crystal  space group  system  theory  remark  result
Cu2Co2PtNi  P4/mmm  +0.5% biaxial strain in the (001) plane  r2SCAN  -  lowest zone-centre optic mode frequency (negative when imaginary) 79.36 cm^-1
ordered Sn0.5Ge0.5P  I-42d  -  SevenNet-l3i5 (machine-learned potential)  doubtful: it relaxed to a cell whose proportions differ from the given one's by over 8%  formation energy from the elements 0.11 eV atom⁻¹
ordered Pd2Ge0.5Si0.5  P4mm  -  r2SCAN  -  mass per unit volume 9.684 g/cm³; average nearest-neighbor distance 2.384 Å; cell length a 3.778 Å; lattice constant c 6.324 Å; Pd-site bond distance averaged over the first neighbor shell 2.733 Å
Sc4Nb4Sn3Ge  I4mm  -  rev-vdW-DF2  doubtful: it includes the strain energy of another functional's geometry  mixing energy relative to ScNbGe and ScNbSn in the P4/nmm structure 14.54 meV per atom
La2PtCu  Amm2  -  MS1  -  average DOS within approximately ±0.2 eV of the Fermi level 0.891 states/eV per atom; average Fermi velocity 3.905 10⁵ m/s
CrGa2S4  P-3m1  +1.5% biaxial strain parallel to (0001), zero out-of-plane strain  r²SCAN+rVV10  -  average DOS within approximately ±0.2 eV of the Fermi level 0.529 states/eV per atom; spin polarization near the Fermi level 76.33 %; largest single-site spin moment (m_max) 3.525 μB; elastic strain energy 3.847 meV per atom; half-trace of the in-plane stress tensor (compression negative) 1.929 GPa
Mg4AuSn  I422  -  r2SCAN  -  lowest zone-centre optic mode frequency (negative when imaginary) 69.91 cm^-1
HgZn5S3Se3  P3m1  -  mBJ  -  electron band mass 0.28 m_0